Calculated properties

4H-SiC [P63mc], Cl on C's site next to Ti on Si's site, 4H polytype, charge -1, spin 1, on the quasi-cubic site of C and the quasi-cubic site of Si, about Cs symmetry, nucleus: C with 4 Si at 1.87 to 1.89 Å, 4.04 Å from the atom with the most spin, mean of 2 alike / DD-PBE0 on HSE06 geometries / A_iso(¹³C) 8.80 MHz / ¹³C anisotropic hyperfine parameter b (A∥ = a + 2b) 0.46 MHz / local spin population from Voronoi analysis 0.011 electrons
cubic diamond (C), As at a substitutional site neighboring a C interstitial, charge +2, spin 1/2, about Cs symmetry, nucleus: C with 4 C at 1.52 to 1.55 Å, 2.29 Å from the atom with the most spin, mean of 2 alike / DD-PBE0 on HSE06 geometries / A_iso(¹³C) 29.7 MHz / ¹³C anisotropic hyperfine parameter b (A∥ = a + 2b) 5.11 MHz / local spin population from Voronoi analysis 0.037 electrons